Calculated properties

Calculations on the (210) surface of ScNi3 [Pm-3m] with r2SCAN yield a surface energy σ of 2.17 J/m^2.
Calculations on Ta$_{2}$ZrC$_{2}$(11$\bar{1}$) [C2/c] with r2SCAN yield a surface energy σ of 2.35 J/m^2.